Formula & Case & Functional & Remark & Result \\
\hline
amorphous SiO$_{2}$ with an areal fluorine density of 4.1 atoms/nm² & etch step (*O)2SiF2 + CF2(g) → (*O)SiF2-CF2-*O (CF2 inserting into the Si-O back bond), site with one Si initially coordinated to two F (1.56, 1.58 Å) and two O (1.60, 1.61 Å), cleavage of its 1.61 Å bond, 1.45 nm² surface cell & rev-vdW-DF2//r2SCAN+rVV10 & r2SCAN+rVV10 missed its lab check on barriers; one patch of a glass that a learned potential made; one site of one small amorphous model; the surface is metastable, as it has a lower form & intrinsic activation barrier (referenced to the adsorbed reactants) 0.48 eV; E$_{TS}$ (relative to separated reactants) 0.25 eV; E$_{a}$,rev 0.96 eV; overall energy barrier (largest rise from any state to a later one) 0.48 eV \\
otherwise hydrogen-terminated Si(110) surface & reaction GeCl2(g) → GeCl2* (addition to dangling bonds; the Ge atom bridges the two sites) at two bonded surface atoms (bare Si and bare Si), cell cross-section 1.25 nm² parallel to the surface & r2SCAN+rVV10 & this method missed its lab check on barriers; a barrierless path may exist; a lower path may exist & transition-state energy relative to the adsorbed state 0.12 eV; TS energy vs. separated reactants -0.87 eV; E$_{a}$,rev 0.67 eV \\
otherwise clean Si(001)-(2×1) with a Ge top layer & reaction BH2* → BH* + H* (decomposition of an adsorbed fragment; the group's H moves to a surface Ge atom that is three or more bonds from its site, and its B atom bonds to a surface Ge atom that is bonded to its site) at the two atoms of one dimer (Ge-BH2 and Ge-H), cell cross-section 2.36 nm² parallel to the surface & HSE06-D3(BJ)//r2SCAN+rVV10 & r2SCAN+rVV10 missed its lab check on barriers; the surface rearranged as it relaxed & forward reaction barrier, E$_{a}$,fwd 1.76 eV; E$_{a}$,rev 1.19 eV \\